TaLiI6 (space group R-3), temperature: 900, bands: hse06, carriers: holes, doping: 19 | phonons at Γ and the response to a field (r2SCAN+rVV10) | static permittivity, as AMSET was given it: 25.3 | polar phonon's effective energy: 21 meV